DFT results

formula, symmetry, theory, result
rhombohedral thallium iridium oxide Tl6IrO12(21-31) slab, No. 148, DFT-r2SCAN, workfunction 5.8 eV
orthorhombic Al2GeO5, No. 59, DFT-HSE06, modulus of elasticity (HSE06) 269 GPa; HSE06 shear modulus G 110 GPa; B (HSE06) 162 GPa; specific modulus 61.0 GPa cm³/g